| Crystal | Space group | Case | Method | Remark | Result |
|---|---|---|---|---|---|
| amorphous In-Ga-Zn-O (In:Ga:Zn = 1:4:1) | - | O atom (bonded to 2 Ga and 1 Zn; 2.89 Å from the defect) at an O vacancy holding one H (charge -1; as H on metal; the missing O was bonded to 1 In, 1 Ga and 2 Zn; nearest metals Zn at 1.9 Å, Zn at 2.0 Å, Ga at 2.2 Å, In at 2.2 Å and Ga at 3.4 Å) | HSE06 on r2SCAN geometries | such values missed their lab check; a learned potential made the glass; metals trap two of the electrons, and in HSE06 such forms are almost never as stable as charge +1; includes a lasting rearrangement of the glass | quadrupole coupling C_Q of ¹⁷O 4.07 MHz |
| P diffusion along the coincidence interface between Cu (111) and the (0001) face of β-Si$_{3}$N$_{4}$ | - | near-coincidence 9:1 cell, rotated through 0°, Si$_{3}$N$_{4}$ layer under -0.3% and -0.3% in-plane strain | r²SCAN | this method missed its lab check; an idealized interface | migration barrier of the pair of substitutional P and a vacancy on Cu sites (along [-101]) 1.01 eV; migration barrier of the pair of substitutional P and a vacancy on Cu sites (along [1-21]) 1.01 eV |
| a single Zn adatom on Ag(111) | - | - | transition-state theory on RPBE with r2SCAN+rVV10's prefactor | the same calculation in r2SCAN+rVV10 missed its lab check on barriers; only a scale, as the barrier is under 3 kT | rate per path of hopping in the easiest direction (25 °C) 3.4e+11 s⁻¹; rate per path of hopping in the easiest direction (100 °C) 4.6e+11 s⁻¹; rate per path of hopping in the easiest direction (250 °C) 6.4e+11 s⁻¹; rate per path of hopping in the easiest direction (400 °C) 7.8e+11 s⁻¹ |
| bare Mo(110) surface | - | band of the C-H stretch of CH bonded to two C and Mo (the lower in wavenumber of 2 such; one mode per cell) at the reacting site after the step aniline → NHPh* + H* (aniline dissociates at a bond to H), A$_{cell}$ = 1.1 nm² | r2SCAN+rVV10 | the product may have lower forms | mean length of the stretching bonds 1.097 Å; Cartesian force constant between the bond's two atoms (along the bond) 29.2 eV/Å² |
| rhombohedral LaAlO3 | R-3c | interstitial Cu, in the growth that favours it most, with chemical potentials relative to the elements of 0 eV for Cu | r2SCAN with HSE06 band edges | a lower state may be missing; not checked against measurements | formation energy with Fermi level at valence band top (charge +3) -0.51 eV; formation energy with Fermi level at valence band top (charge +2) 0.43 eV; formation energy with Fermi level at valence band top (charge +1) 2.77 eV; formation energy with Fermi level at valence band top (charge 0) 7.93 eV; formation energy with Fermi level in mid gap 5.43 eV |
| NiO bulk phase | Fm-3m | etch reaction NiO(s) + 2 HCl(g) + pyridine(g) → NiCl2(py)(g) + H2O(g) (py = pyridine) | r2SCAN+rVV10 | - | overall reaction energy per atom removed -0.37 eV |
| edge-site SiHF-Si bond of a Si10 cluster model of H-terminated Si(100), oxidized in water by a CH3CO3H + HF mixture | - | microsolvated by 3 additional waters, 1 M etchant with its components preassociated, oxidation via a stepwise route | LC-ωPBE-D3(BJ)/SMD//B3LYP-D4 | this method missed its lab check | Gibbs energy of the reactant complex relative to the separated reactants (25 °C) 15.4 kJ/mol; Gibbs energy of the intermediate relative to the separated reactants (adduct, 25 °C) 47.1 kJ/mol; Gibbs energy of the second transition state relative to the separated reactants (Si-O forms, Si-Si breaks, O-O breaks and H transfer, 25 °C) 89.4 kJ/mol; Gibbs energy of the product complex relative to the separated reactants (25 °C) -484.3 kJ/mol |
| SiHCl$_{3}$ adsorbed on freestanding monolayer h-BN | - | non-dissociative adsorption, θ = 0.74 nm⁻² | r2SCAN+rVV10 | not checked against measurements | adsorption energy (negative if bound) -0.36 eV |
| HfZrO$_{4}$ | P2$_{1}$, no. 4 | gadolinium incorporated on the hafnium sublattice, alloy with ordered site occupancies | DD-RSH-CAM | this method missed its lab check; 4f levels left out | transition level above valence band (+1/-1) 1.53 eV; transition level below conduction band (+1/-1) 5.19 eV |
| Ti2AlC | P63/mmc | Bi on C's site | r²SCAN | not checked against measurements | solution energy (against bulk Bi and diamond) 8.57 eV |
| Hf$_{2}$Si$_{2}$O$_{5}$N$_{2}$ glass | - | reaction Hf-N + H2 → Hf-H + H-N of one molecule with one Hf-N bond, reactive Hf–N bond of 2.05 Å, one chosen for a low product, attacked Hf bound to 3 N and 3 O, leaving N bound to 1 Si and 2 Hf, angles 116° and 130° to the bond | r2SCAN+rVV10 | this method missed its lab check on reaction energies; a learned potential made the glass; other bonds change too; the search is unsure in glasses with a metal; the attacked bond doesn't fully break | free energy of reaction (each gas at 1 bar, 25 °C) 0.07 eV; free energy of reaction (each gas at 1 bar, 400 °C) 0.59 eV; free energy of reaction (each gas at 1 bar, 900 °C) 1.29 eV |
| shorted FeCAP made of (001)-oriented Pca21 Hf$_{0.5}$Zr$_{0.5}$O$_{2}$ and Mo(110) electrodes | - | 8 cation planes thick, ordered alloy, bcc Mo strained to fit the film, abrupt single-domain model, polarization counted from cubic fluorite, with Nb in place of the metal of the electrode's first plane at its top interface, polarized away from the top interface, at the interface that the polarization points away from | r2SCAN+rVV10 | not checked against measurements | distance from the film's outermost cations to the electrode's first plane 2.93 Å; buckling of the electrode's first plane 0.21 Å; Bader charge of the nearer half of the electrode 4.80 e/nm²; mean Bader charge of the film's outermost O -1.34 e; greatest height of the film's O beyond its outermost cations 1.66 Å |
| •N≡Ga3 dangling bond with an added F, near the interface of Al$_{2}$O$_{3}$ on GaN(0001) | - | depth 1.3 Å in the GaN, N-polar (000$\bar{1}$) face against Al$_{2}$O$_{3}$, interface 2 | HISS | one site in one model; the site was built around H, so may be tight; a lower structure may be missing; the passivant doesn't stay bonded at the defect; the defect moves or rebonds away from this site; not checked against measurements | passivation reaction energy (negative if exothermic) exchanging atoms with F2 molecules (Fermi level at mid-gap of GaN) -2.02 eV; passivation reaction energy (negative if exothermic) from HF, releasing 1/2 H2 (Fermi level at mid-gap of GaN) 1.02 eV |
| 3C-SiC | - | lithium incorporated on the silicon sublattice, q = -1, 2S = 2, no scattering by free electrons or holes | r2SCAN + T-matrix and Boltzmann transport | this method missed its lab check on dopants that give free carriers; the defect's scattering is probably a little low; leaves out scattering by the defect's spin or reorientation; may not be converged in the phonon mesh; rough, as its electronic state depends on the k-points | lattice thermal conductivity at 300 K (1e17 defects/cm³) 504 W/(m K); lattice thermal conductivity at 300 K (1e18 defects/cm³) 494 W/(m K); lattice thermal conductivity at 300 K (1e19 defects/cm³) 426 W/(m K); lattice thermal conductivity at 300 K (1e20 defects/cm³) 242 W/(m K); lattice thermal conductivity at 300 K (1e21 defects/cm³) 96.1 W/(m K) |
| WO$_{3}$ | P2$_{1}$/c, no. 14 | iridium incorporated on the tungsten sublattice | r²SCAN | the spin is unsure | local moment on the Ir atom (charge +2, in its PAW sphere) 0.36 μB; local moment on the Ir atom (charge +1, in its PAW sphere) 0.83 μB; local moment on the Ir atom (charge 0, in its PAW sphere) 1.28 μB; local moment on the Ir atom (charge -1, in its PAW sphere) 0.93 μB |
| C interstitial near the SiO$_{2}$/Si(001) interface (model 2) | - | 1.3 Å on the Si side of interface 1, coordinated by 3 Si at charge +1 and by 3 Si at charge -2 | HSE06 | one site in one model; its rebonding leaves an atom further out short of a bond; this method missed its lab check | effective correlation energy U (charge -1) 0.00 eV |
| reaction Ni(tmeda)Cl2* → Ni(CH3N(CH3)CH2CHN(CH3)CH3)Cl2* + H* on Al-terminated NiAl(100) | - | tmeda: tetramethylethylenediamine | optB88-vdW//rev-vdW-DF2 | the same calculation in rev-vdW-DF2 missed its lab check; the barrier may be far too high, as the path may not begin at the reactant's lowest pose; it probably has a faster way to split | activation barrier from the adsorbed reactant 1.47 eV; energy of the transition state relative to the gas-phase reactant -3.85 eV |
| hydrogenated a-Si containing 10 atomic percent hydrogen (represented by H$_{12}$Si$_{108}$) | - | reaction Si-H + HBr → Si-Br + H2 of one molecule with one Si-H bond, for a typical Si–H bond of 1.5 Å, d(Si–H) = 1.50 Å and d(Si–Si) = 2.33, 2.35, 2.48 Å at the attacked Si, departing H coordinated to 1 Si | PBE0-D3(BJ) on r2SCAN+rVV10 geometries | the same calculation in r2SCAN+rVV10 missed its lab check on reaction energies; a learned potential made the glass; some cells of the glass have a lower form | reaction energy (from the free gas and the empty glass, with the by-product removed to the gas, negative if favourable) -0.51 eV |
| amorphous In-Ga-O with In:Ga = 2:1 | - | O atom (bonded to 4 In; 3.53 Å from the defect) at an O vacancy holding one H (charge -1; as H on metal; the missing O was bonded to 2 In and 1 Ga; nearest metals Ga at 1.9 Å, In at 2.1 Å, In at 2.3 Å, In at 3.2 Å and Ga at 3.3 Å) | HSE06 on r2SCAN geometries | such values missed their lab check; a learned potential made the glass; metals trap two of the electrons, and in HSE06 such forms are almost never as stable as charge +1 | quadrupole coupling C_Q of ¹⁷O 3.40 MHz |
| amorphous In-Ga-Zn-O (In:Ga:Zn = 5:1:3) | - | In atom (with a share of the trapped electrons; neighbours O at 2.07, 2.10, 2.26 and 2.29 Å; nearest metal In at 2.83 Å; 1.98 Å from the defect) at an O vacancy holding one H (charge -1; as H on metal; the missing O was bonded to 2 In and 2 Zn; nearest metals In at 1.7 Å, In at 2.0 Å, Zn at 2.3 Å, Zn at 2.9 Å and Ga at 3.6 Å) | HSE06 ΔSCF on r2SCAN geometries | not checked against measurements; a learned potential made the glass; it may ionize in a larger cell; metals trap two of the electrons, and in HSE06 such forms are almost never as stable as charge +1; without the cell's charged background, about 0.2 eV higher per unit of positive charge | core-level In 3d binding-energy shift (relative to its element's mean in the defect-free film) -0.53 eV |
| bare m-ZrO$_{2}$($\bar{1}$11) surface | - | Cl atom (bonded to 3 F, and to O of the surface) of intact adsorbed ClF3, θ = 0.75 nm⁻² | r2SCAN ΔSCF on r2SCAN+rVV10 geometries | not checked against measurements; at best metastable, as a reacted form is lower; less sure, as electrons probably drifted into a level that the hole pulls down | core-level Cl 2p3/2 binding-energy shift (relative to Cl bonded to 3 F in gaseous ClF3) -4.55 eV; final-state (screening) part of the Cl 2p3/2 shift (relative to Cl bonded to 3 F in gaseous ClF3) -3.32 eV |
| aqueous [Ta(C2O4)3(H2O)2]⁻ | - | dodecahedral, singlet, ligand bound by 6 carboxyl O; ligand, in any protonation state: oxalate | ωB97M-V/SMD//B3LYP-D4 with no outer waters | - | HOMO energy -10.353 eV; LUMO energy (may be a diffuse state) -0.750 eV; continuum solvation energy -374.9 kJ/mol; dipole moment (about the center of mass) 21.37 D |
| corundum-type Ga$_{2}$O$_{3}$ | - | interstitial manganese atom, chemical potentials referenced to the elemental phases | rev-vdW-DF2 with HSE06 band edges | a lower state may be missing; an unsure finite-size correction; not checked against measurements | formation energy with Fermi level in mid gap 0.12 eV; most stable charge with Fermi level in mid gap 3 e |
| alpha-Sb$_{2}$Te$_{3}$ | - | cadmium incorporated on the antimony sublattice, chemical potentials referenced to the elemental phases | r2SCAN+rVV10 with HSE06 band edges | an unsure finite-size correction; not checked against measurements | formation energy with Fermi level in mid gap -0.76 eV; most stable charge with Fermi level in mid gap -1 e |
| β-Si3N4(0001) with 6.0 NH2 and 6.0 NH per nm² | - | reaction CoCp(CO)2 → Co(C5H5)(CO)* + CO (neutral ligand's displacement), 1.50 nm² cell | transition-state theory on rev-vdW-DF2//r2SCAN+rVV10 | not checked against measurements; a spin crossing wasn't calculated; its electronic state is in doubt | log10 of the rate of crossing the barrier in s⁻¹ (from the gas at 1 Torr, per free site, 100 °C) -14.3; log10 of the rate of crossing the barrier in s⁻¹ (from the gas at 1 Torr, per free site, 200 °C) -11.2; log10 of the rate of crossing the barrier in s⁻¹ (from the gas at 1 Torr, per free site, 300 °C) -9.1; log10 of the rate of crossing the barrier in s⁻¹ (from the gas at 1 Torr, per free site, 400 °C) -7.6; log10 of the rate constant of crossing the barrier in s⁻¹ (from the adsorbed state, 100 °C) -7.4; log10 of the rate constant of crossing the barrier in s⁻¹ (from the adsorbed state, 200 °C) -3.2 |
| amorphous InGaZnO4 (cooled at 270 K/ps) | - | O atom (neighbours Zn at 1.96 Å (which has 4 O), In at 2.03 Å (5 O), In at 2.13 Å (6 O)), defect-free, quenched sample 6, 1 eV broadening, energy scale calibrated to ZnO's measured peak | LAK with a full core hole on r2SCAN geometries | such values missed their lab check; a learned potential made the glass | onset of the O K-edge absorption (where the cross-section reaches 0.25 Mb) 530.88 eV; centroid of the O K-edge absorption (over 528 to 548 eV) 537.98 eV; peak energy of the O K-edge absorption (1st of 3 peaks) 532.8 eV; peak energy of the O K-edge absorption (2nd of 3 peaks) 535.7 eV; peak energy of the O K-edge absorption (3rd of 3 peaks) 537.9 eV |
| amorphous Ga-Zn oxide (Ga:Zn = 1:1) | - | O atom (neighbours Ga at 1.86 Å (which has 4 O), Ga at 1.87 Å (4 O), Zn at 1.99 Å (4 O)), defect-free, quenched sample 8, rearranged to a lower form, 1 eV broadening, energy scale calibrated to ZnO's measured peak | r2SCAN with a full core hole | such values missed their lab check; a learned potential made the glass | onset of the O K-edge absorption (where the cross-section reaches 0.25 Mb) 532.68 eV; centroid of the O K-edge absorption (over 528 to 548 eV) 538.79 eV; peak energy of the O K-edge absorption (1st of 4 peaks) 534.3 eV; peak energy of the O K-edge absorption (2nd of 4 peaks) 537.1 eV; peak energy of the O K-edge absorption (3rd of 4 peaks) 538.3 eV; peak energy of the O K-edge absorption (4th of 4 peaks) 547.0 eV |
| amorphous In-Ga-O with In:Ga = 1:1 | - | Ga atom (bonded to 5 O; 3.75 Å from the defect) at interstitial H (charge +1; as a hydroxyl; nearest metals In at 2.5 Å, Ga at 2.5 Å, Ga at 2.7 Å, Ga at 3.1 Å and Ga at 3.1 Å) | r²SCAN | such values missed their lab check; a learned potential made the glass; includes a lasting rearrangement of the glass | quadrupole coupling C_Q of ⁷¹Ga 21.2 MHz; field-gradient asymmetry η 0.64 |
| Ti-substituted ZrO$_{2}$ (monoclinic, P21/c) with a Ti cation fraction of 12.5% | - | lattice-matched to the polar phase's (111) plane under 0% biaxial strain, own minimum-energy orientation, cation disorder from a single Zr$_{28}$Ti$_{4}$O$_{64}$ SQS | HSE06 on r2SCAN+rVV10 geometries | not checked against measurements; the monoclinic phase is strongly distorted | theoretical band gap (counting any defect levels) 4.88 eV |
| fluorine-modified monoclinic HfO$_{2}$($\bar{1}$11) (formerly bare, O substituted by 2 F, 3.1 per nm²) | - | recoil ejection of Hf from the surface, kick along the outward normal to the Hf atom, which has 4 Hf-O and 3 Hf-F bonds to the surface and lies 1.78 Å below the highest atom, 1.31 nm² cell at 0 K, one trajectory after a recoil of 23.71 eV, the departing fragment being the kicked atoms with any ligands that hung on them, less any that have broken away | r2SCAN molecular dynamics | - | magnetic moment within the departing fragment's atomic spheres (at 120.14 fs) 0.00 μB; magnetic moment within the departing fragment's atomic spheres (at 169.47 fs) 0.00 μB; magnetic moment within the departing fragment's atomic spheres (at 212.8 fs) 0.00 μB; magnetic moment within the departing fragment's atomic spheres (at 254.72 fs) 0.00 μB |
| α-Al2O3 | R-3c | F on O's site next to Y on Al's site, charge 0, spin 1/2, about C1 symmetry, nucleus: Al with 5 O at 1.78 to 2.11 Å, 2.73 Å from the atom with the most spin | HSE06 | this charge is never the stable one | quadrupole coupling eQVzz/h of ²⁷Al -13.1 MHz; field-gradient asymmetry η 0.45; net spin on the atom (in its Voronoi cell) 0.300 electrons; net s spin on the atom (in its PAW sphere) 0.076 electrons; net p spin on the atom (in its PAW sphere) 0.076 electrons; net d spin on the atom (in its PAW sphere) 0.022 electrons |
| H-covered Ge(001)-2×1 | - | reaction Ga(CH3)3(g) + H* → Ga(CH3)2* + CH4(g) (exchange with a surface group; the two bonds swap partners) at a surface Sn atom next to Ge, 2.56 nm² cell | r2SCAN+rVV10 | not checked against measurements | activation barrier (from the adsorbed state) 0.77 eV; transition-state energy (relative to the separated reactants) 0.21 eV; reverse barrier (from the adsorbed products) 1.64 eV; overall barrier (largest rise from any state to a later one, desorption included) 0.77 eV |